DFT results

At the SCAN+rVV10 level, a (010)-oriented surface of Ti-Ta-Al compound TiTaAl4 (No. 63) (thickness t = 6.1 Å) shows an electron work function of 4.3 eV.